{"formula": "InP", "sg": "F-43m", "case": "Ti on In's site at the P core of the 30° Shockley partial, Burgers vector 1/6⟨112⟩, line along ⟨110⟩, glide plane (111), core structure: glide set, with its core atoms paired along the line, one defect per 16.7 Å of line", "xc": "r²SCAN", "remark": "this method missed its lab check in Si", "dislocation binding energy of the defect with charge 0, positive if attractive [eV]": 0.21, "dislocation binding energy of the defect with charge +1, positive if attractive [eV]": 0.15}